1. AlGaIn2O6 (space group Cm), under biaxial strain of +3% in the (100) plane: PET-OMat-S (machine-learned potential) V/N 12.6 Å³ per atom